Calculated properties

With DFT (LDA), we obtain for Y₈CoAg₂ in C2/m, no. 12 an electronic DOS in a window of about ±0.4 eV centered on the Fermi energy of 1.032 states/eV per atom.

Calculations on Cd on the Ag site (Cd_Ag) (next to 6 Ag and 6 Pd) in Pd₄Ag₅ in I4/mmm, no. 139 (1 in every 15 substituted) with DFT-PBEsol (remark: doubtful) yield an electronic DOS in a window of about ±0.4 eV centered on the Fermi energy of 0.530 states/eV per atom.

With DFT-PBEsol, we obtain for Cl on the O site (Cl_O) (site 1 of 2) in FrRbO₄ in C2/m, no. 12 (1 in every 16 substituted) an electronic DOS in a window of about ±0.4 eV centered on the Fermi energy of 1.264 states/eV per atom.

Calculations on neutral H at an interstitial site (Hᵢ) in nickel monoboride in C2/c, no. 15 (32 atoms/cell) with r2SCAN+rVV10 yield an electronic DOS in a window of about ±0.4 eV centered on the Fermi energy of 0.428 states/eV per atom.

Calculations on Br substituting for Se (site 3 of 5) in NbW3Se5Te3 in P3m1 (1 in 15) with BEEF-vdW yield an electronic DOS in a window of about ±0.4 eV centered on the Fermi energy of 0.433 states/eV per atom.

Calculations on V6AsP in Pm-3 with optB88-vdW yield an electronic DOS in a window of about ±0.4 eV centered on the Fermi energy of 0.807 states/eV per atom.

With DFT-PBEsol, we obtain for a neutral O interstitial in WB2 in R-3m (36-atom cell) an electronic DOS in a window of about ±0.4 eV centered on the Fermi energy of 0.189 states/eV per atom.

With DFT (LDA), we obtain for Ga substituting for Al in Cu3AlTe4 in P-43m (1 in 4) an electronic DOS in a window of about ±0.4 eV centered on the Fermi energy of 0.503 states/eV per atom.

Calculations on Zn on the Al site (Zn_Al) in Zr₃In₂Al in P4/mmm, no. 123 (1 in every 4 substituted) with DFT-PBEsol yield an electronic DOS in a window of about ±0.4 eV centered on the Fermi energy of 0.696 states/eV per atom.

Calculations on Y on the Hf site (Y_Hf) in HfCr₂Al₅ in C2/m, no. 12 (1 in every 4 substituted) with MS-B86bl yield an electronic DOS in a window of about ±0.4 eV centered on the Fermi energy of 0.448 states/eV per atom, a spin polarisation in the vicinity of the Fermi level of -17.83 %, a net magnetic moment of the simulation cell (spin only) of 24.97 Bohr magnetons and a max. atomic spin moment m_s of 3.170 Bohr magnetons.

With DFT-HSE06, we obtain for K substituting for La in SrLaCu2Sb2 in P-3m1 (1 in 4) an electronic DOS in a window of about ±0.4 eV centered on the Fermi energy of 0.277 states/eV per atom.

Calculations on Nb₄GeC₂Sb in P6̄m2, no. 187 with DFT-PBEsol yield an electronic DOS in a window of about ±0.4 eV centered on the Fermi energy of 0.472 states/eV per atom.

With DFT-HSE06, we obtain for a neutral Sc-on-Ir antisite (site 1 of 3) in Sc6Ir5Pt in Cmmm (36-atom cell) an electronic DOS in a window of about ±0.4 eV centered on the Fermi energy of 0.292 states/eV per atom.

Calculations on a neutral Zn vacancy (V_Zn) in NiAu₂Zn in P4/mmm, no. 123 (32 atoms/cell) with DFT-r2SCAN (remark: doubtful) yield an electronic DOS in a window of about ±0.4 eV centered on the Fermi energy of 0.476 states/eV per atom.

With AM05, we obtain for Co2GaSn3 in Fmm2 an electronic DOS in a window of about ±0.4 eV centered on the Fermi energy of 0.703 states/eV per atom.

With DFT-PBEsol, we obtain for a neutral Nb vacancy (V_Nb) in Hf₃TiNbN₅ in R3m, no. 160 (40 atoms/cell) an electronic DOS in a window of about ±0.4 eV centered on the Fermi energy of 0.328 states/eV per atom.